When the etch step (*Ge)3GeH + HBr(g) → (*Ge)3GeBr + H2(g) (HBr replacing H) on Ge(111) surface with each topmost Ge atom bonded to one H atom (simulation cell of 1.25 nm²) is calculated with HSE06-D3(BJ)//r²SCAN+rVV10 (remark: its k-points omit Γ, so the gap may be too wide), the calculated band gap of the thin slab before the reaction step, including surface states is 1.82 eV, the pre-reaction highest occupied energy level of the slab with respect to vacuum is -4.87 eV, the slab LUMO energy vs. vacuum before the reaction step is -3.05 eV, the calculated electronic gap of the thin slab model at the TS geometry, counting surface states is 1.58 eV, the calculated band gap Eg of the thin slab after reaction (surface states included, any gas-phase product removed) is 1.82 eV and the slab HOMO energy vs. vacuum after reaction, with any gas-phase product removed is -5.16 eV.

When the etch step HF(g) → F (on 1 Zr) + H (on 1 O) (HF splitting its H-F bond, starting over Zr and O) on fluorinated monoclinic ZrO2(-111), with 18.0 F per nm² (1.33 nm² cell) is calculated with HSE06-D3(BJ)//r²SCAN+rVV10 (remark: a surface atom is also pulled from its site; the product has a lower form; the surface is metastable, as it has a lower form), the calculated electronic band gap of the product-adsorbed thin slab, with surface states included is 5.71 eV.

When the etch step (*N)2(*NH)SiF + HCl(g) → (*N)2SiClF···*NH2 (HCl adding across the Si-N back bond (to *NH)) on β-Si3N4(0001) with 6.0 F and 6.0 NH per nm² (1.50 nm² cell) is calculated with HSE06-D3(BJ)//r²SCAN+rVV10 (remark: one edge is a state of the slab's back), the calculated band gap of the thin slab before the reaction step, including surface states is 5.01 eV, the pre-reaction highest occupied energy level of the slab with respect to vacuum is -6.91 eV, the slab LUMO energy vs. vacuum before the reaction step is -1.90 eV, the calculated electronic gap of the thin slab model at the TS geometry, counting surface states is 4.25 eV and the calculated electronic band gap of the product-adsorbed thin slab, with surface states included is 5.01 eV.

We ran HSE06-D3(BJ)//r²SCAN+rVV10 on the etch step (*NH)2(*O)SiF + HF(g) + H2O(g) → (*NH)2SiF2 + *OH + H2O(g) (HF breaking the Si-O back bond, with H2O as the proton's relay) on a-Si2N2O with coverages of 1.7 nm⁻² for NH2, 3.4 nm⁻² for OH and 3.4 nm⁻² for NH (1.18 nm² cell, at the silicon atom that initially has bonds of 1.59 Å to fluorine, 1.64 Å to oxygen and 1.69 and 1.71 Å to nitrogen and loses the 1.64 Å bond) (remark: its edge-sharing tetrahedra may be unusually reactive; one patch of a glass that a learned potential made; one site of one small amorphous model; the surface is metastable, as it has a lower form) and found that its calculated band gap Eg of the thin slab after reaction (surface states included, any gas-phase product removed) is 5.26 eV, its slab HOMO energy vs. vacuum after reaction, with any gas-phase product removed is -6.51 eV and its lowest unoccupied eigenvalue of the reacted slab, referenced to the vacuum level, with no gas-phase products present is -1.25 eV.

We ran HSE06-D3(BJ)//r²SCAN+rVV10 on the etch step (*Si)(*SiH)2SiF + F2(g) → (*Si)(*SiH)SiF2 + *SiHF (F2 breaking the Si-Si chain bond) on Si(110) surface with each topmost Si atom bonded to one H atom (simulation cell of 1.25 nm²) (remark: its k-points omit Γ, so the gap may be too wide) and found that its calculated band gap of the thin slab before the reaction step, including surface states is 2.51 eV, its pre-reaction highest occupied energy level of the slab with respect to vacuum is -5.69 eV and its slab LUMO energy vs. vacuum before the reaction step is -3.18 eV.

When the reaction O-H* + SiMeCl3 → O-SiMeCl2* + HCl (first ligand exchange) on (101) face of α-cristobalite (SiO2) bearing 4.9 single silanols (≡Si–OH) per square nanometre (in-plane supercell area of 1.63 nm²) is calculated with HSE06-D3(BJ)//r²SCAN+rVV10, the calculated thin-slab band gap including surface states before the reaction is 7.75 eV, the vacuum-aligned highest occupied eigenvalue of the initial slab is -9.20 eV, the energy of the slab's lowest unoccupied state relative to the vacuum level before reaction is -1.44 eV, the calculated band gap of the thin slab after the reaction step (surface states included, any gas-phase product removed) is 7.69 eV, the slab HOMO energy vs. vacuum after reaction (any gas-phase product removed) is -8.98 eV and the vacuum-aligned lowest empty level of the slab after reaction and purge of any gaseous product is -1.29 eV.

When the reaction As (adatom) + P (top layer) → As (top layer) + P (adatom) (incorporation of an adatom) on clean InP(110) surface (in-plane supercell area of 1.47 nm²) is calculated with r²SCAN+rVV10 (remark: its k-points omit Γ, so the gap may be too wide), the calculated gap of the thin slab with its surface states (with As as an adatom) is 1.06 eV and the calculated gap of the thin slab with its surface states (with As in the top layer, and the P atom that it displaced as an adatom nearby) is 0.90 eV.

When the reaction F* + H* → HF(g) (recombinative desorption) at the two atoms of one dimer (Si-F and Ge-H) on otherwise clean Si(001)-2×1 (in-plane supercell area of 2.36 nm²) is calculated with HSE06-D3(BJ)//r²SCAN+rVV10 (remark: its k-points omit Γ, so the gap may be too wide), the calculated thin-slab band gap including surface states before the reaction is 1.00 eV, the vacuum-aligned highest occupied eigenvalue of the initial slab is -5.56 eV, the energy of the slab's lowest unoccupied state relative to the vacuum level before reaction is -4.56 eV, the calculated E_gap (thin slab, incl. surface states, TS) is 1.00 eV, the calculated band gap of the thin slab after the reaction step (surface states included, any gas-phase product removed) is 0.95 eV and the slab HOMO energy vs. vacuum after reaction (any gas-phase product removed) is -5.48 eV.

We ran HSE06-D3(BJ)//r²SCAN+rVV10 on the reaction O-H* + BCl3 → O-BCl2* + HCl (first ligand exchange) on a-InGaZnO4 (6.9 OH/nm²) (in-plane supercell area of 1.16 nm²) (remark: one patch of a glass that a learned potential made; other bonds change too; the saddle covers only part of the step) and found that its calculated E_gap (thin slab, incl. surface states, TS) is 2.97 eV.

We ran HSE06-D3(BJ)//r²SCAN+rVV10 on the etch step *OH + *OH → *O + H2O(g) (H2O forming from OH and a neighbouring OH; once the site has reacted with 2 HF) on clean (100) facet of MgO (simulation cell of 1.41 nm²) and found that its calculated band gap Eg of the thin slab after reaction (surface states included, any gas-phase product removed) is 4.79 eV, its slab HOMO energy vs. vacuum after reaction, with any gas-phase product removed is -6.93 eV and its lowest unoccupied eigenvalue of the reacted slab, referenced to the vacuum level, with no gas-phase products present is -2.14 eV.